When Bi4CdSe7 (P-3m1) is calculated with HSE06 with spin-orbit coupling, the HSE06 band gap including spin–orbit coupling is 0.04 eV and the E_inv (HSE06, negative for inverted bands) is -0.04 eV. When CuBiSe (Pnma, #62) is calculated with HSE06 with spin-orbit coupling, the HSE06 band gap including spin–orbit coupling is 0.00 eV. When tetradymite (Bi2Te2S) (R-3m) is calculated with HSE06 with spin-orbit coupling, the HSE06 band gap including spin–orbit coupling is 0.33 eV and the E_inv (HSE06, negative for inverted bands) is -0.38 eV. When rock-salt SnTe (Fm-3m, #225) is calculated with HSE06 with spin-orbit coupling, the HSE06 band gap including spin–orbit coupling is 0.07 eV and the E_inv (HSE06, negative for inverted bands) is -0.07 eV.